DFT results

* cubic MgScCu₄ in #216: r²SCAN D(E) averaged from about 0.2 eV below to about 0.2 eV above E_F 0.488 states/eV per atom
* hexagonal TaMoRu₃Pt₃ in #187: rev-vdW-DF2 D(E) averaged from about 0.2 eV below to about 0.2 eV above E_F 0.608 states/eV per atom
* tetragonal KPt₂As₂ in #139, on the lattice of KCo2As2: r²SCAN D(E) averaged from about 0.2 eV below to about 0.2 eV above E_F 0.318 states/eV per atom, Drude plasma energy ħω_p averaged over directions 3.688 eV, ω_p (basal plane) 3.439 eV, Drude ħω_p (c-axis component) 4.141 eV, bulk resistivity × MFP, directional mean 22.21 10⁻¹⁶ Ω m², ρ_0λ within the basal plane 25.11 10⁻¹⁶ Ω m²
* monoclinic ordered ZnS₀.₅Se₀.₂₅Te₀.₂₅ in #12: TM D(E) averaged from about 0.2 eV below to about 0.2 eV above E_F 0.127 states/eV per atom